Computed values

compound	symmetry	system	functional	remark	result
YSc2GaN	P4/mmm	neutral B_i center, supercell of 30 atoms	hybrid DFT (HSE06)	-	electronic DOS in a window of about ±0.4 eV centered on the Fermi energy 0.327 states/eV per atom
Sc4Ni4GaSi3	P2/m	-	AM05	-	electronic DOS in a window of about ±0.4 eV centered on the Fermi energy 0.734 states/eV per atom
TiIr3	P6_3/mmc	substitutional vanadium impurity at the titanium site, sublattice concentration 1/6	TM	-	electronic DOS in a window of about ±0.4 eV centered on the Fermi energy 0.795 states/eV per atom
CaCd3O4	P4/mmm	neutral Ca vacancy, 32-atom cell	DFT-PBEsol	-	electronic DOS in a window of about ±0.4 eV centered on the Fermi energy 0.554 states/eV per atom
Mn3Ni	I4/mmm	Mg_Mn center (site 1 of 2), sublattice concentration 1/24	DFT-PBEsol	doubtful	electronic DOS in a window of about ±0.4 eV centered on the Fermi energy 1.196 states/eV per atom; spin polarization P close to the Fermi level 24.17 %; net spin magnetization integrated over the cell 11.23 Bohr magnetons; maximum local spin moment 1.602 Bohr magnetons
Fe3Ge	Fm-3m	Ag substituting for Fe (next to 4 Fe and 4 Ge), 16.7% Ag	DFT (LDA)	-	electronic DOS in a window of about ±0.4 eV centered on the Fermi energy 0.784 states/eV per atom; spin polarization P close to the Fermi level -25.81 %; net spin magnetization integrated over the cell 9.425 Bohr magnetons; maximum local spin moment 2.473 Bohr magnetons
YZrZn4	F-43m	-	MGGAC	-	electronic DOS in a window of about ±0.4 eV centered on the Fermi energy 0.907 states/eV per atom
Mg6ZnAl	P3m1	neutral Mg_Zn center, supercell of 72 atoms	optB88-vdW	-	electronic DOS in a window of about ±0.4 eV centered on the Fermi energy 0.403 states/eV per atom
Cr2HfZrN4	R3m	Ni_Cr center (site 1 of 2), sublattice concentration 1/8	DFT (r2SCAN)	-	electronic DOS in a window of about ±0.4 eV centered on the Fermi energy 0.253 states/eV per atom; spin polarization P close to the Fermi level -9.46 %; net spin magnetization integrated over the cell 21.89 Bohr magnetons; maximum local spin moment 2.654 Bohr magnetons
ZrTa2MoS8	Pmm2	-	optB86b-vdW	doubtful: a missing or small moment may come from starting with too little spin, or none	electronic DOS in a window of about ±0.4 eV centered on the Fermi energy 0.515 states/eV per atom; maximum local spin moment 0.000 Bohr magnetons
VPdAg	C2/c	-	hybrid DFT (HSE06)	-	electronic DOS in a window of about ±0.4 eV centered on the Fermi energy 0.530 states/eV per atom
CaNiGa4	Pmma	neutral Ga vacancy (next to 2 Ca, 8 Ga and 2 Ni), 24-atom cell	hybrid DFT (HSE06)	-	electronic DOS in a window of about ±0.4 eV centered on the Fermi energy 0.203 states/eV per atom
AuAsTe4	C2/m	neutral Au interstitial, 36-atom cell	vdW-DF3-opt2	-	electronic DOS in a window of about ±0.4 eV centered on the Fermi energy 0.512 states/eV per atom
FeCo2PtNi4	P4mm	-	v2-sregTM	-	electronic DOS in a window of about ±0.4 eV centered on the Fermi energy 0.914 states/eV per atom; spin polarization P close to the Fermi level -56.06 %; maximum local spin moment 2.812 Bohr magnetons
CaPdAuAl2	Fmm2	-	LDA+SOC	-	electronic DOS in a window of about ±0.4 eV centered on the Fermi energy 0.480 states/eV per atom
Ti2Al5	I4/mmm	neutral Ti vacancy, 35-atom cell	DFT (r2SCAN)	-	electronic DOS in a window of about ±0.4 eV centered on the Fermi energy 0.619 states/eV per atom
Ti5Ga2C3	R-3m	-	DFT-PBEsol	-	electronic DOS in a window of about ±0.4 eV centered on the Fermi energy 0.339 states/eV per atom
Ni7Zn3	C2/m	Al_Ni center (site 2 of 4), 7.14% Al substitution	HSE03	-	electronic DOS in a window of about ±0.4 eV centered on the Fermi energy 0.303 states/eV per atom; spin polarization P close to the Fermi level -16.91 %; net spin magnetization integrated over the cell 5.205 Bohr magnetons; maximum local spin moment 0.838 Bohr magnetons
NbW3S2Se6	Imm2	-	DFT (r2SCAN)	-	electronic DOS in a window of about ±0.4 eV centered on the Fermi energy 0.323 states/eV per atom
Ag4CuAuN2Te8	P-4	-	DFT (LDA)	-	electronic DOS in a window of about ±0.4 eV centered on the Fermi energy 0.470 states/eV per atom
Au5Cu4Al	P4/mmm	Cd substituting for Au (next to 2 Au and 8 Cu), 1 in 20	WC	-	electronic DOS in a window of about ±0.4 eV centered on the Fermi energy 0.271 states/eV per atom
K2ScRuO6	Fm-3m	La_Sc center, sublattice concentration 1/4	hybrid DFT (HSE06)	doubtful: the cells may be in different spin or electronic states, so their differences needn't come from the stated change	electronic DOS in a window of about ±0.4 eV centered on the Fermi energy 0.309 states/eV per atom
Hf4C3S	R-3m	neutral O_i center, supercell of 32 atoms	hybrid DFT (HSE06)	-	electronic DOS in a window of about ±0.4 eV centered on the Fermi energy 0.147 states/eV per atom
Ta2W2SSe7	P3m1	neutral Se_Ta center (site 2 of 2), supercell of 36 atoms	HSE06+D3(BJ)	-	electronic DOS in a window of about ±0.4 eV centered on the Fermi energy 0.176 states/eV per atom
Hf3ZrCN2	R3m	-	hybrid DFT (HSE06)	-	electronic DOS in a window of about ±0.4 eV centered on the Fermi energy 0.382 states/eV per atom
Ti5WRu6	Immm	-	DFT (r2SCAN)	-	electronic DOS in a window of about ±0.4 eV centered on the Fermi energy 0.687 states/eV per atom
ScNi2Ag	P4/mmm	Ti substituting for Sc, 1 in 8	DFT (r2SCAN)	-	electronic DOS in a window of about ±0.4 eV centered on the Fermi energy 0.577 states/eV per atom
RuCo4Cu9	P-6m2	Ag substituting for Cu (site 4 of 5), 11.1% Ag	HISS	-	electronic DOS in a window of about ±0.4 eV centered on the Fermi energy 0.292 states/eV per atom; spin polarization P close to the Fermi level -16.74 %; net spin magnetization integrated over the cell 8.952 Bohr magnetons; maximum local spin moment 1.963 Bohr magnetons
Mg2YAu	F-43m	-	MS1	-	electronic DOS in a window of about ±0.4 eV centered on the Fermi energy 0.494 states/eV per atom
Sc3Hf	Pmmn	-	OFR2	-	electronic DOS in a window of about ±0.4 eV centered on the Fermi energy 1.481 states/eV per atom
MgLa2Co2	P4/mbm	-	hybrid DFT (HSE06)	-	electronic DOS in a window of about ±0.4 eV centered on the Fermi energy 0.589 states/eV per atom
TiW4Si10	I4/mmm	Cr_W center (site 1 of 2), 12.5% Cr substitution	DFT-PBEsol	-	electronic DOS in a window of about ±0.4 eV centered on the Fermi energy 0.217 states/eV per atom